Simulation summary

rhombohedral LaAlO3 [R-3c], temperature: 300 / Boltzmann equation in r2SCAN / average lattice thermal conductivity at 300 K (r2SCAN): 10.2 W/m-K / κ$_{lat}$ along the lowest-conductivity axis (T = 300 K, BTE, r²SCAN): 9.51 W/m-K / lattice thermal conductivity anisotropy ratio κ$_{max}$/κ$_{min}$ at 300 K (BTE, r2SCAN): 1.21 / average relative linewidth ⟨Γ/ω⟩ at 300 K from the r2SCAN phonon Boltzmann equation: 2.06 % / ratio of coherence conductivity κ$_{c}$ to total lattice thermal conductivity κ$_{L}$ at 300 K (BTE with the r2SCAN functional): 7.35 % [measured: thermal conductivity = 0.32 W/(cm K) (single crystal, substrate at superconducting YBCO bolometer operating temperature)]
NiO$_{3}$Sn [R3c, #161], temperature: 300 / Boltzmann equation in r2SCAN+U (remark: without scattering by spins) / mean phonon thermal conductivity κ$_{ph}$ at 300 K calculated using r2SCAN with a Hubbard U correction: 19.6 W/m-K / smallest principal value of the lattice thermal conductivity tensor at 300 K from the Boltzmann transport equation with r²SCAN+U: 18.58 W/m-K / lattice thermal conductivity anisotropy κ$_{max}$/κ$_{min}$ at 300 K (r2SCAN+U, BTE): 1.17
AuCu$_{2}$NbTe$_{4}$ [P$\bar{4}$2m, #111] / r2SCAN+rVV10 / mean atomic volume: 27.0 Å³ per atom
Cd$_{2}$MgSb$_{4}$Zn [Pc, #7] / r²SCAN / calculated density: 5.96 g/cm^3 / energy relative to the most stable decomposition products: 30 meV/atom / energy of cohesion: 2.09 eV/atom
AlB$_{8}$Hf$_{3}$ [P6/mmm, #191], spin-orbit: if heavy / Ziman's formula (on r2SCAN's electron-phonon coupling, with PBEsol's spin-orbit correction) / temperature coefficient of the phonon-limited resistivity at 300 K: 0.511 % per K
O$_{6}$Rh$_{2}$W [P4$_{2}$/mnm, #136] / r2SCANh / E$_{form}$: -1.55 eV/atom
Ni7O10 [P2/m] / r2SCAN+U / net magnetic moment μ: 0.00 μB/atom
AsBa$_{3}$InP$_{2}$ [Cmce, #64], gap: G0W0, wavelength: 589, thickness: 50 / r²SCAN / computed Kane energy at the minimum direct band gap: 0.00 eV
La$_{10}$PbS$_{16}$ [P$\bar{4}$, #81] / r²SCAN / net magnetic moment μ: 0.00 μB/atom
CsHgSbTe$_{3}$ [Pbca, #61] / r²SCAN / mean atomic volume: 39.5 Å³ per atom
AgInS$_{2}$(11$\bar{2}$6) surface [R$\bar{3}$m, #166] / r²SCAN / surface energy σ: 0.43 J/m^2
BeIr$_{2}$Pt$_{6}$Si$_{3}$(111) surface [Cmmm, #65] / r²SCAN / surface energy σ: 2.24 J/m^2
BiLu$_{2}$Sc$_{2}$SiTe$_{2}$ [C2/m, #12] / r²SCAN / calculated density: 7.45 g/cm^3 / energy relative to the most stable decomposition products: 15 meV/atom / energy of cohesion: 4.66 eV/atom / density of states at the Fermi level: 0.31 per eV per atom
BiGeMgO$_{6}$Y [P2$_{1}$, #4] / HSE / computed minimum direct band gap: 4.87 eV / calculated density: 7.23 g/cm^3 / energy relative to the most stable decomposition products: 77 meV/atom
Li2SnS2 [P-3m1] / r²SCAN / E$_{form}$: -1.02 eV/atom
Tb3Al [P63/mmc] / r²SCAN / calculated density: 7.82 g/cm^3 / density of states at the Fermi level: 0.93 per eV per atom